Cd1 Mg2 O4 Zn1 [P3m1], at 3 GPa by LDA (remark: doubtful) → relative permittivity εr (electronic contribution, averaged over directions) 4.196
Si6 Ta2 Zr1 [C222] by MACE-MPA-0 (machine-learned potential) → lowest zone-centre optic mode frequency (negative when imaginary) 115.8 cm^-1
B2 N3 Sc1 [Fmm2] by LDA → average volume per atom 9.4 Å³/atom
Al1 Ga1 In1 P3 [Imm2], +2% biaxial strain in the (001) plane by PBE (remark: doubtful) → static dielectric constant κ 13.1